amorphous In-Ga-Zn oxide (In:Ga:Zn = 1:1:2), O atom (bonded to 1 In and 3 Zn; 3.35 Å from the defect) at an O vacancy holding two H (charge 0; as two H on metals; the missing O was bonded to 1 In, 1 Ga and 2 Zn; nearest metals In at 1.9 Å, Zn at 2.4 Å, Zn at 2.4 Å, Ga at 2.7 Å and Zn at 3.4 Å) by r²SCAN (remark: not checked against measurements; a learned potential made the glass; includes a lasting rearrangement of the glass; with the core hole its sign may differ) → initial-state O 1s binding-energy shift (relative to its element's mean in the defect-free film) 0.21 eV, initial-state O 1s binding-energy shift (relative to the same atom without the defect) 0.06 eV
thiophene adsorbed on bare cubic TaN(100), distorted, coverage 0.65 per nm², intact by vdW-DF2 (remark: the same calculation in r2SCAN+rVV10 missed its lab check; the thin slab distorts; the surface is metastable, as it has a lower form) → adsorption energy (negative if bound) -1.76 eV
α-alumina, interstitial hydrogen atom (H_i), lowest-energy configuration for each charge state by DD-r²SCAN (remark: not checked against measurements) → lowest principal value of the elastic dipole (positive if it expands the crystal) (charge -1, Fermi level at the valence band top) -6.6 eV, middle principal value of the elastic dipole (positive if it expands the crystal) (charge -1, Fermi level at the valence band top) 17.3 eV, highest principal value of the elastic dipole (positive if it expands the crystal) (charge -1, Fermi level at the valence band top) 17.3 eV
H atom loss from gas-phase P(O)H⁻ to give PO⁻ by ωB97M-V//ωB97X-D3(BJ) (remark: not checked against measurements) → dissociation energy at 0 K 2.76 eV
gaseous Si(vinyl)F, name: fluoro(vinyl)silicon by CCSD(T)//ωB97X-D3(BJ) (remark: not checked against measurements) → vertical ionization energy 9.18 eV, adiabatic ionization energy 8.81 eV, vertical electron affinity 0.42 eV, adiabatic electron affinity 0.70 eV, anion vertical detachment energy 0.80 eV
Zn2SnO4 [P4122], Au on Zn's site, on the 4c site with 4 O neighbours at a mean 1.99 Å by r²SCAN (remark: the spin is unsure) → unpaired electrons (charge +2) 3, unpaired electrons (charge +1) 2, unpaired electrons (charge 0) 1, unpaired electrons (charge -1) 0.0, local moment on the Au atom (charge +2, in its PAW sphere) 0.83 μB, local moment on the Au atom (charge +1, in its PAW sphere) 0.74 μB
the gas-phase dissociative ionization e⁻ + PhNMe2 → Ph + NMe2⁺ + 2 e⁻, parent molecule: N,N-dimethylaniline by ωB97M-V//ωB97X-D3(BJ) (remark: a ground state's spin is unsure; the ion is taken intact, though it has a lower isomer) → thermochemical threshold energy at 0 K 12.83 eV
single adatom of Ru on the W(110) substrate capped with one pseudomorphic Pd layer by r²SCAN+rVV10 (remark: this method missed its lab check on metal adatoms; the added element's arrangement is assumed) → adsorption energy from the free atom (negative if bound) -3.596 eV
non-crystalline HfO2 with 6.7 surface OH groups per square nanometer, reaction O-H* + MoO2Cl2 → O-MoO2Cl* + HCl at a full inhibitor layer of acetylacetone (enol) (bound by Hacac + OH* → C5H7O2* + H2O; 3.3 per nm²), 1.19 nm² slab cell, gas phase at 10 Pa by transition-state theory on rev-vdW-DF2//r²SCAN+rVV10 (remark: not checked against measurements; from a constrained structure, not a true saddle; one patch of a glass that a learned potential made; with estimated vibrations) → Arrhenius activation energy of the reaction from the adsorbed state (400 °C) 0.94 eV, log10 of the rate constant of the reaction from the adsorbed state in s⁻¹ (400 °C) 4.7, log10 of the reverse rate constant in s⁻¹ (400 °C) 9.1, log10 of the reaction probability per collision (400 °C) -8.6
hydroxylated anatase TiO2(001), with 4.7 terminal OH per nm², C atom (in C2F3O2; bonded to 3 F and C) of the adsorbed product of the step OH* + CF3COOH → O2CCF3* + H2O, coverage 0.78 per nm² by r²SCAN+rVV10 (remark: the real surface's full reconstruction is left out; the product may have lower forms) → shortest bond length C-F 1.33 Å, longest bond length C-F 1.34 Å, bond length C-C 1.55 Å, height above the adsorbate-free surface's top heavy atom 2.0 Å
BEt3 adsorbed on α-cristobalite SiO2(101) with 4.9 single silanols per nm², intact molecule, surface coverage 0.61 nm^-2 by r²SCAN+rVV10 → net Bader charge on the adsorbate -0.01 e, vacuum level shift on adsorption -0.08 eV
decomposition of adsorbed SiHBr2 to adsorbed SiBr2 and adsorbed H on the silicon-terminated (10-11) face of hexagonal MoSi2 by harmonic transition-state theory on rev-vdW-DF2 (remark: this method missed its lab check on barriers; the surface itself rearranges; no saddle, as the path falls straight to the products) → log10 of the forward rate constant in s⁻¹ (200 °C) 12.6, log10 of the forward rate constant in s⁻¹ (300 °C) 12.5, log10 of the forward rate constant in s⁻¹ (400 °C) 12.5
Ge⁺ + Cl dissociation channel of isolated GeCl⁺ by ωB97M-V//ωB97X-D3(BJ) (remark: not checked against measurements) → dissociation energy at 0 K 4.42 eV
gallium nitride, interstitial titanium atom (Ti_i), charge +3, spin 1/2, about Cs symmetry, nucleus: Ga with 4 N at 1.84 to 2.04 Å and 1 Ti at 2.51 Å, 2.51 Å from the atom with the most spin, mean of 2 alike by HSE (remark: the isotropic part lacks core polarization) → isotropic ⁶⁹Ga hyperfine coupling a -14.3 MHz, axial ⁶⁹Ga hyperfine coupling b (A∥ = a + 2b) 1.38 MHz
C on N's site in a stack of orthorhombic Hf0.5Zr0.5O2 between TiN(111) electrodes with 5.6 more O per nm², 1.1 Å inside the electrode from interface 1, at a site bonded to 6 Ti, 6.3×10¹³ per cm² by HSE (remark: one site in one model; run without spin; not checked against measurements) → formation energy at the electrode's Fermi level (against graphite and N2 molecules) 1.28 eV
B at the coincidence interface of Rh(111) with bcc Ta(110), one solute atom per 0.75 nm², matched at 6:5 surface cells, rotated by 19.5°, Ta strained by -0.4% and -2.4% by GGA-PBEsol (remark: the same calculation in r2SCAN missed its lab check; an idealized interface, with no sites tried inside the Ta; the conductor would break within itself first) → Rice-Wang change in the work of separation per solute atom (negative if embrittling) (solute on the Rh fracture surface) -0.04 eV
amorphous In-Zn oxide (In:Zn = 1:2), Zn atom (bonded to 4 O; 3.57 Å from the defect) at an O vacancy holding one H (charge +1; as H on metal; the missing O was bonded to 1 In and 3 Zn; nearest metals Zn at 1.6 Å, Zn at 2.3 Å, In at 2.3 Å, Zn at 2.9 Å and Zn at 3.6 Å) by LAK on r²SCAN geometries (remark: such values missed their lab check; a learned potential made the glass; includes a lasting rearrangement of the glass) → quadrupole coupling C_Q of ⁶⁷Zn 24.2 MHz
amorphous InGaZnO4, In atom (bonded to 5 O at 2.06 to 2.51 Å), defect-free, quenched sample 4 by HSE06 on r²SCAN geometries (remark: such values missed their lab check, which had only other elements; a learned potential made the glass) → quadrupole coupling C_Q of ¹¹⁵In 307 MHz
clean NiAl(110) surface, surface Ni atom (bonded to 6 Al and 3 Ni, and to N of the adsorbate; 0.1 Å below the adsorbate-free surface's top heavy atom) beside intact adsorbed N2O, coverage = 1.08/nm2 by r²SCAN ΔSCF on r²SCAN+rVV10 geometries (remark: its lab check passed, but had no case like this; at best metastable, as a reacted form is lower) → core-level Ni 2p3/2 binding energy (from the Fermi level, calibrated to one measured line) 852.62 eV, core-level Ni 2p3/2 binding-energy shift (relative to the substrate's own line) -0.25 eV, initial-state part of the Ni 2p3/2 shift (relative to the substrate's own line) -0.16 eV, final-state (screening) part of the Ni 2p3/2 shift (relative to the substrate's own line) -0.09 eV
gas-phase ion-pair formation e⁻ + ZrEtCl2 → ZrCl2⁻ + C2H5⁺ + e⁻ by CCSD(T)//ωB97X-D3(BJ) (remark: not checked against measurements) → thermochemical threshold energy at 0 K 9.54 eV
gas-phase reaction InH3(NH2Me) → InH3 + MeNH2 by ωB97M-V//PBE0-D3(BJ) (remark: this method missed its lab check) → bond dissociation enthalpy at 298 K 82.9 kJ/mol, Gibbs energy of reaction at 298 K and 1 bar 44 kJ/mol, Gibbs energy of reaction at 500 K and 1 bar 17 kJ/mol, Gibbs energy of reaction at 700 K and 1 bar -10 kJ/mol
gas-phase dissociative ionization e⁻ + CuCl(thf) → CuCl⁺ + THF + 2 e⁻, thf: tetrahydrofuran by PBE0-D3(BJ)//ωB97X-D3(BJ) (remark: not checked against measurements) → thermochemical threshold energy at 0 K 11.35 eV
non-crystalline In–Ga–Zn oxide with [In]:[Ga]:[Zn] = 2:3:1, Ga atom (bonded to 5 O; 2.51 Å from the defect) at an O vacancy holding two H (charge +2; as one H on metal and a hydroxyl; the missing O was bonded to 1 In and 2 Ga; nearest metals Ga at 2.0 Å, In at 2.0 Å, Ga at 2.5 Å, Zn at 3.5 Å and Ga at 3.5 Å) by r²SCAN (remark: such values missed their lab check; a learned potential made the glass) → quadrupole coupling C_Q of ⁷¹Ga -10.2 MHz, field-gradient asymmetry η 0.74
non-crystalline In–Ga–Zn oxide with [In]:[Ga]:[Zn] = 2:2:1, In atom (bonded to 5 O; 3.31 Å from the defect) at interstitial H (charge -1; as H on metal; nearest metals Zn at 1.6 Å, In at 2.1 Å, Ga at 2.7 Å, In at 2.8 Å and In at 3.3 Å) by HSE06 on r²SCAN geometries (remark: such values missed their lab check, which had only other elements; a learned potential made the glass; usually not the lowest form at this charge; includes a lasting rearrangement of the glass) → quadrupole coupling C_Q of ¹¹⁵In -206 MHz
non-crystalline In–Ga–Zn oxide with [In]:[Ga]:[Zn] = 1:3:6, O atom (neighbours Ga at 1.86 Å (which has 3 O), Zn at 2.02 Å (4 O), Zn at 2.10 Å (4 O), Zn at 2.16 Å (5 O); 3.2 Å from the defect) at an O vacancy (charge +1; the missing O was bonded to 1 Ga and 2 Zn; nearest metals Zn at 1.6 Å, Ga at 1.8 Å, Zn at 2.4 Å, Zn at 2.6 Å and Ga at 2.8 Å) by LAK on r²SCAN geometries (remark: not checked against measurements; a learned potential made the glass; this form is never the stable one in HSE06) → isotropic ¹⁷O hyperfine coupling -31.0 MHz, principal ¹⁷O hyperfine value (smallest in size) -19.7 MHz, principal ¹⁷O hyperfine value (middle in size) -20.2 MHz, principal ¹⁷O hyperfine value (largest in size) -53.2 MHz
isolated F⁰–W⁰ atom pair, energetically lowest electronic state obtained by scalar-relativistic r²SCAN → highest occupied orbital energy (0.5 Å apart) -3.01 eV, highest occupied orbital energy (0.6 Å apart) -2.84 eV, highest occupied orbital energy (0.7 Å apart) -3.30 eV, highest occupied orbital energy (0.8 Å apart) -3.64 eV, highest occupied orbital energy (0.9 Å apart) -4.03 eV, highest occupied orbital energy (1 Å apart) -4.22 eV
reaction of Al(CH3CH(CH2)CH3)3I* with ScI2* to give Al(CH3CH(CH2)CH3)2I* and Sc(CH3CH(CH2)CH3)I2* on the Al/Sc-terminated (111) surface of Al3Sc by rev-vdW-DF2 (remark: this method missed its lab check; an adsorbate has partly split; the saddle is only one stage's, and another may be higher; the barrier may be too low, as DFT didn't follow the whole path; DFT didn't follow the whole path) → activation barrier from the separately adsorbed reactants 0.28 eV
gaseous RhF5I by ωB97X-D3(BJ) (remark: spin-contaminated; a ground state's spin is unsure) → dipole moment 6.47 D
isolated I⁰–Ir⁰ atom pair, lowest electronic state found, classical scattering, repulsive part of the potential, I projectile on a stationary Ir target, lab-frame energy by scalar-relativistic r²SCAN (remark: not checked against measurements) → nuclear stopping cross section (at 166 eV) 454 eV Å², nuclear stopping cross section (at 498 eV) 909 eV Å², nuclear stopping cross section (at 1660 eV) 1760 eV Å², nuclear stopping cross section (at 4981 eV) 2970 eV Å²
defect-free O site near the all-amorphous interface of HfO2 on InGaZn4O7, 6.7 Å into the amorphous InGaZn4O7 from interface 1, total charge +1, reaction: O-H → H on another O, sought towards the channel's middle by r²SCAN (remark: one path at one site in one model; the start is hardly a minimum; only H's modes are counted, with one too many at the saddle; not checked against measurements) → zero-point correction to the forward barrier (with hydrogen) -0.061 eV, zero-point correction to the forward barrier (with deuterium) -0.043 eV, zero-point correction to the reverse barrier (with hydrogen) -0.090 eV, zero-point correction to the reverse barrier (with deuterium) -0.063 eV, zero-point correction to the reaction energy (with hydrogen) 0.029 eV, zero-point correction to the reaction energy (with deuterium) 0.020 eV
Nb6Sn6Y [P6/mmm, no. 191], r2SCAN-relaxed structure by r²SCAN + Boltzmann transport with a constant mean free path (remark: this method missed its lab check; the bands' parts of the mean Hall coefficient nearly cancel, so unequal scattering could change even its sign) → ordinary weak-field Hall coefficient at 295 K (negative if electron-like) (field along a) -6.60 ×10⁻¹⁰ m³/C, ordinary weak-field Hall coefficient at 295 K (negative if electron-like) (field along c) 18.6 ×10⁻¹⁰ m³/C, ordinary weak-field Hall coefficient at 295 K (negative if electron-like) (averaged over directions) 1.81 ×10⁻¹⁰ m³/C
F atom loss from gas-phase ZrF2(OH)2⁻ to give ZrF(OH)2⁻ by ωB97M-V//ωB97X-D3(BJ) (remark: not checked against measurements; the ion is at best metastable; a dipole-bound anion wouldn't show in this basis) → dissociation energy at 0 K 6.11 eV